Calculated properties

With SevenNet-0 (machine-learned potential), we obtain for AgAl4Ni7Ti4 (P-43m) a highest phonon frequency at q = 0 for the cell used in the calculation of 322.9 cm⁻¹ and an energy of mixing ΔE_mix (reference states: TiAg2Al and TiNi2Al, both in space group Fm-3m) of 24.34 meV per atom. With MACE-MPA-0 (machine-learned potential), we obtain for CoNi4RhSi6 (I4/mmm) a highest phonon frequency at q = 0 for the cell used in the calculation of 324.3 cm⁻¹. Calculations on TaRhCu4 (F-43m) with HSE06 hybrid DFT yield a highest phonon frequency at q = 0 for the cell used in the calculation of 384.8 cm⁻¹, a polycrystalline Poisson's ratio ν (Hill average) of 0.338, a longitudinal sound speed in the polycrystalline material of 5.045 km s⁻¹, a shear sound speed (polycrystalline) of 2.498 km s⁻¹ and a Debye temperature from elastic constants of 357.7 K. Calculations on BaHgMgNSr (Pmmm) with PET-OMat-S (machine-learned potential) yield a highest phonon frequency at q = 0 for the cell used in the calculation of 523.3 cm⁻¹. Calculations on AlGa2Li3O6 (Cm) with r2SCAN meta-GGA yield a highest phonon frequency at q = 0 for the cell used in the calculation of 875.8 cm⁻¹ and an energy of mixing ΔE_mix (reference states: LiAlO2 and LiGaO2, both in space group R3m) of -2.216 meV per atom. Calculations on Mo3WPt4 (Fmm2) with EAM (force field) yield a highest phonon frequency at q = 0 for the cell used in the calculation of 191.7 cm⁻¹ and an energy of mixing ΔE_mix (reference states: MoPt and WPt, both in space group Pmma) of -2.137 meV per atom. With SevenNet-0 (machine-learned potential), we obtain for Cu2NbNi2Pt (Imm2) a highest phonon frequency at q = 0 for the cell used in the calculation of 361.0 cm⁻¹ and an energy of mixing ΔE_mix (reference states: NbPtCu4 and NbPtNi4, both in space group F-43m) of -29.27 meV per atom. With SevenNet-0 (machine-learned potential), we obtain for Cs2F2I4Ru (I4/mmm) (remark: doubtful: it relaxed to a cell whose proportions differ from the given one's by over 8%) a highest phonon frequency at q = 0 for the cell used in the calculation of 508.2 cm⁻¹. Calculations on ordered Mg0.5Cd2.5Ga (Amm2) with PET-OMat-S (machine-learned potential) (remark: doubtful: it relaxed to a cell whose proportions differ from the given one's by over 8%) yield a highest phonon frequency at q = 0 for the cell used in the calculation of 166.3 cm⁻¹ and an energy of mixing ΔE_mix (reference states: Mg3Ga and Cd3Ga, both in space group Cmcm) of -13.34 meV per atom. With PET-OMAD-S (machine-learned potential), we obtain for ordered Ba0.5Ca0.5Mg2Bi2 (Cmmm) a highest phonon frequency at q = 0 for the cell used in the calculation of 271.5 cm⁻¹. With GGA-PBEsol, we obtain for Co4FeSi3 (Cmmm) a highest phonon frequency at q = 0 for the cell used in the calculation of 465.5 cm⁻¹, a polycrystalline Poisson's ratio ν (Hill average) of 0.279, a longitudinal sound speed in the polycrystalline material of 7.365 km s⁻¹, a shear sound speed (polycrystalline) of 4.075 km s⁻¹ and a Debye temperature from elastic constants of 620.9 K. Calculations on ZnHg2Se2Te (P1) with MACE-MPA-0 (machine-learned potential) yield a highest phonon frequency at q = 0 for the cell used in the calculation of 186.4 cm⁻¹ and an energy of mixing ΔE_mix (reference states: Hg3Se2Te and Zn3Se2Te, both in space group P31m) of 8.652 meV per atom. Calculations on ordered K0.5Rb1.5CuAuCl2Br4 (P-4m2) with MACE-MPA-0+D3(BJ) (machine-learned potential) yield a highest phonon frequency at q = 0 for the cell used in the calculation of 365.6 cm⁻¹. Calculations on ordered In0.5Ga0.5Te0.5S0.5 (Ima2) with GGA-PBEsol yield a highest phonon frequency at q = 0 for the cell used in the calculation of 348.1 cm⁻¹. Calculations on Co3Hf4Ir4NiZr4 (P-43m) with SevenNet-l3i5 (machine-learned potential) (remark: not the ground state) yield a highest phonon frequency at q = 0 for the cell used in the calculation of 188.5 cm⁻¹ and an energy of mixing ΔE_mix (reference states: HfZrIrCo and HfZrIrNi, both in space group F-43m) of -3.500 meV per atom. With MACE-MPA-0 (machine-learned potential), we obtain for Hf6Rh8NiPt (I4/mmm) a highest phonon frequency at q = 0 for the cell used in the calculation of 192.8 cm⁻¹ and an energy of mixing ΔE_mix (reference states: Hf3Rh4Ni and Hf3Rh4Pt, both in space group P4/mmm) of -13.55 meV per atom. With SevenNet-l3i5 (machine-learned potential), we obtain for O6Pb2ReZn (I4/m) a highest phonon frequency at q = 0 for the cell used in the calculation of 744.2 cm⁻¹. With PET-OMAD-S+D3(BJ) (machine-learned potential), we obtain for ordered K0.5Rb1.5CdCl2Br2 (Amm2) a highest phonon frequency at q = 0 for the cell used in the calculation of 290.2 cm⁻¹ and an energy of mixing ΔE_mix (reference states: Rb2CdCl2Br2 and K2CdCl2Br2, both in space group I4/mmm) of 0.562 meV per atom. With vdW-DF3-opt1, we obtain for strontium metaniobate (P-31m) a highest phonon frequency at q = 0 for the cell used in the calculation of 726.7 cm⁻¹. With SevenNet-l3i5 (machine-learned potential), we obtain for Cu4Bi4Hf2O8SeS3 (Amm2) a highest phonon frequency at q = 0 for the cell used in the calculation of 600.1 cm⁻¹. With MACE-MPA-0 (machine-learned potential), we obtain for Tl2LiAgI2Cl2 (Pmm2) a highest phonon frequency at q = 0 for the cell used in the calculation of 218.7 cm⁻¹. Calculations on NaBa3SrTa3O12 (R-3m) with MACE-MPA-0 (machine-learned potential) yield a highest phonon frequency at q = 0 for the cell used in the calculation of 785.2 cm⁻¹. With MACE-MPA-0 (machine-learned potential), we obtain for Ag2Al2OS3 (C2) a highest phonon frequency at q = 0 for the cell used in the calculation of 918.7 cm⁻¹. Calculations on CdIn7Sn (Fmm2) with SevenNet-0 (machine-learned potential) yield a highest phonon frequency at q = 0 for the cell used in the calculation of 72.85 cm⁻¹ and an energy of mixing ΔE_mix (reference states: CdIn8 and CdSn8, both in space group I4/mmm) of -3.635 meV per atom. Calculations on Br4Cl2Cs2LaNa (I4/mmm) with SevenNet-l3i5+D3(BJ) (machine-learned potential) yield a highest phonon frequency at q = 0 for the cell used in the calculation of 248.0 cm⁻¹. With PET-OMAD-S (machine-learned potential), we obtain for ordered Ir3Te0.5S1.5 (R3) a highest phonon frequency at q = 0 for the cell used in the calculation of 336.2 cm⁻¹. With GGA-PBEsol, we obtain for LaNb2O8Y (I-4) a highest phonon frequency at q = 0 for the cell used in the calculation of 791.1 cm⁻¹. Calculations on Sb2Si2O7 (C2/m) with SevenNet-0+D3(BJ) (machine-learned potential) (remark: doubtful: it relaxed to a cell whose proportions differ from the given one's by over 8%) yield a highest phonon frequency at q = 0 for the cell used in the calculation of 1002 cm⁻¹. Calculations on Br3ClI2Rb2W (Fmm2) with PET-MAD-S 1.6 (machine-learned potential) yield a highest phonon frequency at q = 0 for the cell used in the calculation of 303.1 cm⁻¹. Calculations on LaPt3Au (Imm2) with PET-MAD-S 1.6 (machine-learned potential) yield a highest phonon frequency at q = 0 for the cell used in the calculation of 191.8 cm⁻¹. Calculations on W2Nb2V3CrC6 (Pm) with MACE-MPA-0 (machine-learned potential) yield a highest phonon frequency at q = 0 for the cell used in the calculation of 601.8 cm⁻¹ and an energy of mixing ΔE_mix (reference states: WNbV2C3 and WNbCr2C3, both in space group R3m) of -9.766 meV per atom. Calculations on ordered Hf0.25Zr0.75TiAs (Amm2) with PET-OMAD-S (machine-learned potential) yield a highest phonon frequency at q = 0 for the cell used in the calculation of 328.1 cm⁻¹ and an energy of mixing ΔE_mix (reference states: ZrTiAs and HfTiAs, both in space group I4/mmm) of 0.067 meV per atom.